compound & symmetry & system & method & surface energy [J/m²] \\
\hline
(100) LaPdNiGe2 surface & #129 & 8.4 Å thick film & DFT-PBEsol & 1.34 \\
monoclinic HfO2 & P21/c & (110) surface, 3.6 Å film & r2SCAN+D3(BJ) & 1.49 \\